monoclinic hafnium oxide, substitutional Rh impurity at the Hf site, charge +1, spin 1, about C1 symmetry, nucleus: Hf with 7 O at 2.02 to 2.30 Å, 3.45 Å from the atom with the most spin
functional: HSE06
remark: hardly checked against measurements for such a metal; the isotropic part lacks core polarization
smallest-magnitude principal value of the ¹⁷⁷Hf hyperfine tensor: 3.48 MHz
intermediate-magnitude principal value of the ¹⁷⁷Hf hyperfine tensor: 3.62 MHz
¹⁷⁷Hf HFC principal value A$_{ii}$ (greatest in magnitude): 5.25 MHz